Formula	System	Functional	Remark	Hirshfeld charge on the Mn atom [e]	Hirshfeld charge on the cyclopentadienyl ligand [e]	Hirshfeld charge on the carbonyl ligand [e]	Hirshfeld charge on the aqua ligand [e]	Hirshfeld spin population on the Mn atom	Hirshfeld spin population on the cyclopentadienyl ligand
gaseous MnCp(CO)(OH2)	name: aqua(carbonyl)(cyclopentadienyl)manganese	ωB97X-D3(BJ)	a ground state's spin is unsure	0.22	-0.20	-0.19	0.17	4.07	0.20